Within RPA@PBEsol, MnRu<sub>3</sub>Co<sub>2</sub> [Amm2] (remark: doubtful: it includes the strain energy of another functional's geometry) is found to have a heat of formation of 0.09 eV/atom.